a-Al₂O₃ with OH coverage of 7.2 nm⁻², O atom (in CO2; bonded to C, and to Al of the surface) of reacted CO2 (turned into CHO3 (with OH from the slab, on Al)), adsorbed at a surface density of 0.90 × 10¹⁴ per cm²; r²SCAN on r²SCAN+rVV10 geometries (remark: one small patch, and a learned potential made the glass; the surface is metastable, as it has a lower form; other products may be lower); ground-state Bader charge of O -1.35 e; final-state partial charge on O from Bader analysis, including the charge of the core hole -0.76 e; number of electrons gained by the adsorbate on core-hole formation from Bader analysis, which overestimates the charge transfer 0.28